First-principles data

GFN1-xTB (tight binding) run on MoWS2Se2 [P-6m2] (remark: doubtful: it relaxed to a cell whose proportions differ from the given one's by over 8%) finished: lowest zone-center optical phonon frequency (negative if imaginary) = 24.30 cm^-1
MACE-MPA-0 (machine-learned potential) run on WSi3O8 [Pmm2] finished: volume per atom = 9.2 Å3/atom